bare Ru(0001), Mo atom (in Cl2Mo; bonded to 2 Cl, and to 4 Ru of the surface) of the adsorbed product of the step MoCl3* → MoCl2* + Cl* (earlier: MoCl5 dissociates at its bond to Cl, then the fragment gives Cl to the face), coverage 0.99 per nm²
functional: r2SCAN ΔSCF on r2SCAN+rVV10 geometries
remark: its lab check passed, but had no case like this; its calibration, in a metal, may not carry over; the product may have lower forms; less sure for a transition metal in a compound
binding energy Eb of the molybdenum 3d5/2 level with respect to the Fermi energy after calibration to one experimental line: 228.10 eV

wurtzite ZnO with Mg on 50% of the cation sites, (0001) film at +2% biaxial strain, one quasi-random Zn24Mg24O48 cell
functional: r2SCAN+rVV10
remark: not checked against measurements
c-axis longitudinal speed of sound under open-circuit conditions: 6.51 km/s

Mo(110) slab with a p(2×1) array of O adatoms in threefold-coordinated hollows (½ monolayer), C atom (bonded to 2 H, C and Zn) of intact adsorbed ZnEt2, coverage 0.89 × 10¹⁴ cm⁻²
functional: PBEsol ΔSCF on r2SCAN+rVV10 geometries
remark: not checked against measurements; at best metastable, as a reacted form is lower
core-level C 1s binding-energy shift (relative to C bonded to 2 H, C and Zn in gaseous ZnEt2, after adding the adsorbate-free surface's work function): -1.31 eV

interstitial H in amorphous InGaZnO4 of low density (5.24 g/cm³), mean over sites
functional: HSE06 hybrid DFT
remark: a learned potential made the glass; not checked against measurements
lowest barrier for a single proton hop to another O in the +1 charge state: 0.73 eV

the reaction WOCl4* + SiH3* → WOCl3* + SiH3Cl* on Si-terminated tetragonal WSi2(112)
functional: rev-vdW-DF2
remark: this method puts whole depositions too far uphill; the surface itself rearranges
ΔE_rxn (species adsorbed separately): 0.08 eV

gaseous AlMe3(CO), name: carbonyltrimethylaluminium
functional: ωB97X-D3(BJ)
Hirshfeld charge on Al: 0.45 e
net charge on each methyl ligand from Hirshfeld population analysis: -0.22 e
q_Hirshfeld(CO): 0.21 e

elementary step CHCCHCHCHC* → CCHCHCHC* + CH* on the Ru/Si-terminated (110) surface of RuSi in the CsCl structure type
functional: optB88-vdW//rev-vdW-DF2
remark: the same calculation in rev-vdW-DF2 missed its lab check; the barrier may be too low, as DFT didn't follow the whole path
activation energy from the adsorbed reactant: 1.57 eV

gas-phase reaction SiCl(CH3)3 + Si(OH)(NH2)3 → Si(CH3)3(OSi(NH2)3) + HCl, second reactant: a molecular model of a silanol on nitride; surface modeled: silicon nitride
functional: ωB97M-V//ωB97X-D3(BJ)
Eckart tunneling correction factor for the highest transition state at 100 °C: 1
Eckart tunneling correction factor for the highest transition state at 200 °C: 1
Eckart tunneling correction factor for the highest transition state at 300 °C: 1
Eckart tunneling correction factor for the highest transition state at 400 °C: 1